Calculated properties

| compound | theory | remark | transition-state energy relative to the separately adsorbed reactants [eV] |
|---|---|---|---|
| the reaction CHCCHCCCHCHO* + O* → CHCCHCCCHCO* + OH* on Ru(10-11) | RPBE//rev-vdW-DF2 | a lower path, on which other bonds change too, may exist; the barrier may be far too high, as the path may not begin at the reactant's lowest pose | 2.04 |
| reaction Ir(MeCp)* + O* → Ir* + cyclo[C(CH3)(O)CHCHCHCH]* on Ir(211) | r2SCAN+rVV10//rev-vdW-DF2 | the same calculation in rev-vdW-DF2 missed its lab check; the saddle is only one stage's, and another may be higher; the barrier may be too low, as DFT didn't follow the whole path; DFT didn't follow the whole path | 3.57 |
| the reaction Rh(EtCp)* + O* → Rh(cyclo[C(CHCH3)CHCHCHCH])* + OH* on Rh(111) | r2SCAN+rVV10//rev-vdW-DF2 | the same calculation in rev-vdW-DF2 missed its lab check; the barrier may be too low, as DFT didn't follow the whole path; the slab's lower magnetic state isn't used | 1.11 |
| CH₃CH(CH₃)N* + O* -> CH₃C(CH₃)N* + OH* on Ni (111) | RPBE//rev-vdW-DF2 | - | 1.33 |
| Mo(CH₂CHCH₂)₄* + H* -> Mo(CH₂CHCH₂)₃* + CH₃CHCH₂* on Mo (110) | rev-vdW-DF2 | this method missed its lab check; a lower path, on which other bonds change too, may exist; only an estimate, as no saddle converged; further bonds break past the saddle | 1.60 |
| reaction Ti(N(CH3)2)2Cl2* + Al* → Ti(N(CH3)2)2Cl* + AlCl* on Al-terminated γ-TiAl(110) | RPBE//rev-vdW-DF2 | - | 0.43 |
| surface reaction WO₂Cl₂(ads) + SiI₃(ads) → WO₂Cl(ads) + SiClI₃(ads) on Si-terminated tetragonal WSi₂(112) | rev-vdW-DF2 | this method missed its lab check; only an estimate, as no saddle converged; further bonds break past the saddle | 1.15 |
| the reaction Ti(CH3)CpCl2* + H* → TiCpCl2* + CH4* on Al-terminated Al3Ti(110) | r2SCAN+rVV10//rev-vdW-DF2 | the same calculation in rev-vdW-DF2 missed its lab check; the barrier may be far too high, as the path may not begin at the reactant's lowest pose | 1.03 |